Calculated properties

antifluorite magnesium germanide, P substituting for Ge (PGe), 1 out of 8
functional: GGA-PBE
substitution energy: -0.41 eV